Formula	Space group	Case	Method	Remark	Result
CdHgSeTe	P3m1	neutral antisite Cd on the Hg sublattice (next to 4 Te), 48-atom supercell	HISS	-	calculated max. energy gap near E<sub>F</sub> 0.274 eV; calculated ε(lowest unoccupied) − ε(highest occupied) 0.274 eV
FeNi<sub>6</sub>Pt<sub>2</sub> (001) surface	C2/m	21.6 Å thick film	HSE06	doubtful: the cells may be in different spin or electronic states, so their differences needn't come from the stated change	mean density of states in a window of roughly ±0.2 eV centred on E<sub>F</sub> 0.239 states/eV per atom; spin polarization near E<sub>F</sub> 4.37 %; largest on-site spin moment 3.436 μ_B
La2Ir2Ni	Immm	(100) surface, 4.3 Å film	HSE06	doubtful: it includes the strain energy of another functional's geometry	specific surface energy 1.18 J m⁻²
AsIn<sub>4</sub>PSb<sub>2</sub>	I-42m	neutral vacant As site, 32-atom supercell	r2SCAN	-	average outward displacement of the defect's nearest neighbors -0.334 angstrom; greatest distance moved by any host atom 0.541 angstrom
HfSe<sub>3</sub> (hafnium triselenide)	P2<sub>1</sub>/m	substitutional W impurity at the Se site (site 1 of 3), sublattice concentration 1/24	r2SCAN+D3(BJ)	doubtful	energy of substitution 1.98 eV
ScPdIn2	C2/m	Sn substituting for In (12-fold site), 1 in 16	r2SCAN+rVV10	-	mean density of states in a window of roughly ±0.4 eV centred on E<sub>F</sub> 0.525 states/eV per atom
Al<sub>4</sub>LaNb<sub>2</sub> (100) surface	I4/mmm	10.5 Å thick film	r2SCAN	-	specific surface energy 1.61 J m⁻²
RhYZn<sub>4</sub>	F-43m	substitutional La impurity at the Y site, sublattice concentration 1/4	r2SCAN	-	a-axis lattice constant 7.234 angstrom; average distance from the dopant site to its 16 nearest neighbors 3.084 angstrom; change in average atomic volume 2.256 %
IrPtTi	P6<sub>3</sub>/mmc	-	PBEsol	-	elastic constant C<sub>33</sub> 497.3 GPa; elastic constant C<sub>44</sub> 76.18 GPa; Voigt-Reuss-Hill Poisson ratio ν<sub>VRH</sub> 0.329; isotropic aggregate V<sub>P</sub> 4.952 km/s; polycrystalline transverse sound velocity 2.500 km/s; elastic-constant Debye temperature T<sub>D</sub> 340.7 K
Co<sub>2</sub>NbSb<sub>2</sub>Sc (100) surface	Pmn2<sub>1</sub>	10.5 Å thick film	SOGGA	-	ionization energy 4.08 eV
Cu2SiSeTe2	Cmc21	(110) surface, 12.1 Å film	HLE17	-	calculated smallest direct gap 0.601 eV
Cd2GeAs4	Pnma	Mn substituting for Cd, 1 in 8	r2SCAN	-	net spin magnetization integrated over the cell 5 μ_B; largest on-site spin moment 4.388 μ_B